First-principles data

1. a-InZnO (In:Zn = 1:3), In atom (bonded to 5 O at 2.12 to 2.20 Å), quenched structure 3, no defects: r²SCAN (remark: such values missed their lab check, which had only other elements; a learned potential made the glass) QCC C_Q for In-115 -107 MHz, EFG asymmetry parameter η 0.63